Computed values

## ZrSHCl (R3m), 2D slab, 2-layer
PBEsol results
effective mass of electrons: 3.18 mₑ

## titanium disilicide (TiSi2) (P3212), Pb(Si), substituted fraction x = 1/18
SOGGA results
remark: doubtful: it includes the strain energy of another functional's geometry
ΔE_sub: 2.62 eV

## fluorite-type PtSn2 (Fm-3m), Al substituting for Pt, 1 in 8
HSE06 results
remark: doubtful
density of states within about 0.4 eV of the Fermi energy: 0.316 states/eV per atom

## Ca4ZrPd5 (P4/mmm)
PBEsol results
heat of formation: -0.64 eV per atom

## GeBiTe3 (P-31m), sheet, 4 layers
LDA results
effective mass of electrons: 0.08 mₑ

## ikunolite (Bi4S3) (R-3m), Se(S) (6-fold site), substituted fraction x = 1/12
OFR2 results
density of states within about 0.4 eV of the Fermi energy: 0.187 states/eV per atom

## Al5Ni2Ti4 (P2/m)
PBEsol results
bulk modulus B: 125 GPa

## NiCoTa (I4mm)
LDA results
density of states within about 0.2 eV of the Fermi energy: 0.935 states/eV per atom
Fermi velocity averaged over the Fermi surface: 2.222 10⁵ m/s
largest on-site spin moment: 0.109 Bohr magnetons
spin polarisation near the Fermi level: -10.25 %